Si substituting for Mo at the coincidence interface of tetragonal MoSi2(110) with TiN(001), one antisite atom per 1.06 nm², matched at 6:12 surface cells, rotated by 1.7°, TiN strained by 2.7% and -3.8% | r²SCAN (remark: not checked against measurements; an idealized interface, with no sites tried inside the TiN) | free-surface segregation energy from a substitutional site in bulk MoSi2 (negative if bound) (antisite atom on the TiN fracture surface): -3.70 eV